{"compound": "AuW3", "space_group": "Fm-3m", "method": "WC", "remark": "doubtful: it includes the strain energy of another functional's geometry", "alloy formation energy referenced to the Im-3m phases of gold and tungsten [meV atom⁻¹]": 529.2}
{"compound": "Au3W", "space_group": "Fm-3m", "method": "AM05", "remark": "doubtful: the cell and its end members may not have kept one structure", "alloy formation energy referenced to the Im-3m phases of gold and tungsten [meV atom⁻¹]": 524.1}